{"compound": "CF4 adsorbate on dimerized Si0.5Ge0.5(100), 2×1 reconstruction, every dimer atom carrying exactly one Cl", "system": "molecularly adsorbed at 0.82 per nm²", "method": "r2SCAN+rVV10", "remark": "one random arrangement of the alloy", "net QTAIM charge of the adsorbate [e]": -0.01, "vacuum level shift ΔE_vac due to adsorption [eV]": -0.01}
{"compound": "CCCC adsorbed on Si-terminated IrSi(011) (axes b < a < c)", "method": "rev-vdW-DF2", "net atoms-in-molecules (AIM) charge of the adsorbate [e]": -1.63, "Δφ on adsorption at 1.57 nm² per adsorbate [eV]": 0.22, "highest harmonic vibrational frequency of the adsorbate [cm-1]": 1951}